Calculated properties

Formula  Space group  Method  Remark  Formation energy [eV per atom]
Sn2GeSi  No. 11  DFT-PBEsol  -  0.07
Ba2PtAl  No. 160  PET-MAD-S 1.6 (machine-learned potential)  -  -0.73
Cu10Sn3  P63/m  PET-MAD-S 1.6 (machine-learned potential)  -  0.03
Mg7In2  P-31m  WC  -  -0.06
BaHBr2  No. 6  vdW-DF2  -  -1.94
Sn3Pb  No. 122  MS2  -  0.01
CoPd2Sb8  P-1  DFT-PBEsol  -  -0.16
TaSi2C3  No. 36  WC  doubtful: it includes the strain energy of another functional's geometry  0.02